Q: What does r2SCAN ΔSCF on r2SCAN+rVV10 geometries give for a surface Cu atom (bonded to 9 Cu, and to C of the adsorbate; 0.2 Å above the adsorbate-free surface's top heavy atom; one of 2 alike) beside intact adsorbed MgCp2 on bare Cu(111) surface (coverage 1.14 per nm²) (remark: its lab check passed, but had no case like this; partly dissociated, with a bond stretched by over 18%; at best metastable, as a reacted form is lower)?
A: The Cu 2p3/2 core-level binding energy (CLBE, Fermi-level reference, aligned to one measured peak) is 932.58 eV, the Cu 2p3/2 CLS relative to the substrate component is -0.22 eV, the initial-state part of BE(Cu 2p3/2) − BE(substrate Cu 2p3/2) is -0.25 eV and the relaxation contribution to the Cu 2p3/2 chemical shift with respect to the substrate peak is 0.03 eV.